Computed values

formula; space group; functional; remark; energy of mixing from Ga2Se5 and Ga2Te5 in the C2/m structure [meV/atom]
Ga2Te3Se2; C2/m; HSE06+D3(BJ); doubtful: the cell and its end members may not have kept one structure; -0.854